Task: estimate the r2SCAN+rVV10 on rescaled r2SCAN geometries result for the phosphorus interstitial (P$_{i}$) in tantalum(III) nitride (P$\bar{6}$2m) (kick-out configuration with P on the N site, in equilibrium with 1 bar PH$_{3}$ and 1 bar H$_{2}$, provided no compound precipitates) (remark: not checked against measurements; the small cell strains the interstitial, raising its energy).
Answer: base-10 logarithm of the solid solubility of phosphorus at 100 °C in atoms per matrix atom -62.0, base-10 logarithm of the solid solubility of phosphorus at 400 °C in atoms per matrix atom -34.1 and base-10 logarithm of the solid solubility of phosphorus at 800 °C in atoms per matrix atom -21.0